Calculated properties

Within r2SCAN, tetragonal intermetallic Ni4InSn6(001) (space group I-42m) (4.7 Å thin film) is found to have a density of states within about 0.2 eV of the Fermi energy of 0.587 states/eV per atom.
Within HISS, TiNb (space group I4/mmm) is found to have a density of states within about 0.2 eV of the Fermi energy of 1.330 states/eV per atom.
Within HSE06, tetragonal intermetallic ZnSnBi2 (space group I-42d) is found to have a density of states within about 0.2 eV of the Fermi energy of 0.024 states/eV per atom.
tetragonal intermetallic Ta5WRu4(110) (space group P4/mmm) (9.0 Å thin film) was studied in r2SCAN+D3(BJ), where its density of states within about 0.2 eV of the Fermi energy equals 0.613 states/eV per atom.
Mn2IrSi (space group F-43m) was studied in PBEsol, where its density of states within about 0.2 eV of the Fermi energy equals 0.684 states/eV per atom, its ⟨v_F⟩ equals 2.149 10⁵ m/s, its degree of spin polarisation around E_F equals 96.76 %, its arithmetic mean of the Voigt and Reuss shear moduli equals 110.4 GPa, its modulus of elasticity (Hill average) equals 290.7 GPa and its c11 equals 362.9 GPa.
The (110) surface plane of tetragonal TiMoN (titanium molybdenum nitride) (space group I41md) (4.4 Å thin film) was studied in r2SCAN+rVV10, where its density of states within about 0.2 eV of the Fermi energy equals 0.888 states/eV per atom.
monoclinic ScAlGe (scandium aluminum germanide) (space group C2/m) was studied in PBEsol, where its density of states within about 0.2 eV of the Fermi energy equals 0.402 states/eV per atom, its arithmetic mean of the Voigt and Reuss shear moduli equals 52.23 GPa, its modulus of elasticity (Hill average) equals 131.5 GPa, its Poisson's ratio ν_H in the Hill approximation equals 0.259, its polycrystalline P-wave velocity equals 5.960 km/s and its v_t (polycrystal) equals 3.401 km/s.
monoclinic Sr2Ir2Si (strontium iridium silicide) (space group C2/c) was studied in PBEsol, where its density of states within about 0.2 eV of the Fermi energy equals 0.359 states/eV per atom.
Within r2SCAN, tetragonal intermetallic CrNi4 (space group I4/m) is found to have a density of states within about 0.2 eV of the Fermi energy of 1.194 states/eV per atom.
Within GAM, tetragonal intermetallic Co4Pt4Ni (space group I4/mmm) is found to have a density of states within about 0.2 eV of the Fermi energy of 1.037 states/eV per atom, a degree of spin polarisation around E_F of -68.00 % and a largest local spin magnetic moment μ_spin of 2.027 Bohr magnetons.
Within r2SCAN, hexagonal intermetallic Sc6Zr2Ag (space group P-62m) is found to have a density of states within about 0.2 eV of the Fermi energy of 1.151 states/eV per atom.
Within WC, trigonal C2 P2 Ti3 V1(11-20) (space group P3m1) (7.8 Å thin film) is found to have a density of states within about 0.2 eV of the Fermi energy of 0.456 states/eV per atom.